First-principles data

Compound; Space group; System; Functional; Remark; WF [eV]; experiment
orthorhombic nickel germanide (Ni₅Ge); Cmmm; (010) slab, film 10.4 angstroms in thickness; DFT (r2SCAN); -; 4.90; -
tantalum niobium silver sulfide (TaNbAgS₄); -; 2D slab; hybrid DFT (HSE06); doubtful; 6.04; -
monoclinic Sr₃Au₂In₇ intermetallic; C2/m; (100) slab, film 5.0 angstroms in thickness; r2SCAN+rVV10; -; 3.57; -
rhombohedral nickel tin antimonide (NiSnSb); R3̄m; (0001) slab, film 21.1 angstroms in thickness; rMS-RPBEl; -; 4.41; -
PdPtTe₃Se; -; neutral V_{Te} center (site 1 of 3) in a sheet, 24 atoms/cell; BEEF-vdW; doubtful; 5.62; -
VO2; -; (110) film, about 13 Å thick, with Se for the outermost O; DFT-PBEsol; -; 5.13; -
cubic NbW₃ intermetallic; Fm3̄m; (110) slab, film 9.0 angstroms in thickness; MS-PBEl; -; 4.57; -
Sc5Co2In4; Pbam; (100) surface, 7.5 Å film; r2SCAN+rVV10; -; 3.77; -
orthorhombic Pd₂Ni intermetallic; Immm; (001) slab, film 12.2 angstroms in thickness; SOGGA; -; 4.64; -
L12 Al₃Yb; -; (311) slab, film 7.6 angstroms in thickness; DFT (r2SCAN); -; 3.48; -
Sc2BiS; R-3m; (11-20) surface, 5.7 Å film; HISS; -; 3.75; -
orthorhombic Au₅Cu intermetallic; Cmmm; (100) slab, film 9.8 angstroms in thickness; SOGGA; -; 4.96; -
orthorhombic Ti₅In₆ intermetallic; Immm; (001) slab, film 13.2 angstroms in thickness; DFT (r2SCAN); -; 3.96; -
RhMn3Te8; -; neutral Mn vacancy in a sheet, 36-atom cell; HISS; doubtful: this k-mesh is coarse for a metal; 5.12; -
tetragonal barium palladium silicide (BaPdSi₃); I4mm; (100) slab, film 6.6 angstroms in thickness; hybrid DFT (HSE06); -; 3.60; -
monoclinic calcium magnesium selenide (CaMg₅Se₆); C2/m; (010) slab, film 5.9 angstroms in thickness; N12; -; 4.33; -
orthorhombic TaPt₂ intermetallic; Immm; (010) slab, film 9.8 angstroms in thickness; DFT-PBEsol; -; 4.87; -
hexagonal indium copper gallium oxide (InCuGa₂O₄); P6̄m2; (112̄0) slab, film 7.5 angstroms in thickness; DFT-PBEsol; -; 4.47; -
Ba3Ca; -; (110) film, about 14 Å thick, with La for the outermost Ba; DFT-PBEsol; -; 2.84; -
ZrTaSi; -; (001) film, about 7 Å thick (on the ordered crystal's own axes); DFT (r2SCAN); -; 3.04; -
cubic ZrNbMn₂ intermetallic; Fm3̄m; (110) slab, film 8.7 angstroms in thickness; DFT (LDA); doubtful; 4.16; -
monoclinic Rh₃Ni₂CuAl₆ intermetallic; C2/m; (001) slab, film 12.4 angstroms in thickness; r2SCAN+rVV10; -; 4.90; -
monoclinic Ba₂Cu₄Zn₅ intermetallic; C2/m; (001) slab, film 6.2 angstroms in thickness; hybrid DFT (HSE06); -; 2.79; -
tetragonal CaMg₄Ag₂ intermetallic; P4₂/mnm; (001) slab, film 6.8 angstroms in thickness; DFT-PBEsol; -; 3.54; -
ZrNbAlC; P-3m1; (11-20) surface, 8.0 Å film; r2SCAN+rVV10+SOC; -; 3.25; -
Pt₂NiCu₃ intermetallic; -; slab model of the (001) surface, thickness t ≈ 11 Å (ordered-cell indices), Ru substitution at the outermost Cu sites; DFT (r2SCAN); doubtful; 5.19; -
orthorhombic tantalum molybdenum nitride (Ta₂MoN₃); Pmc2₁; (110) slab, film 8.2 angstroms in thickness; hybrid DFT (HSE06); -; 3.75; -
Ta4ZnGaC2; P-6m2; (11-20) surface, 4.6 Å film; hybrid DFT (HSE06); -; 3.75; -
orthorhombic scandium telluride (ScTe₃); Cmcm; 2D slab, layer number N = 1; DFT (LDA); -; 4.86; -
hexagonal MnNiSn intermetallic; P6₃/mmc; (112̄0) slab, film 6.5 angstroms in thickness; r2SCAN+rVV10; -; 4.63; -
alpha-B; R3̄m; (101̄1) slab, film 12.0 angstroms in thickness; hybrid DFT (HSE06); doubtful; 4.71; B (phase not stated): work function 4.5 eV (photoelectric)
hexagonal Y₃Au₂Ag₃ intermetallic; P6̄2m; (101̄0) slab, film 19.1 angstroms in thickness; TM; -; 3.48; -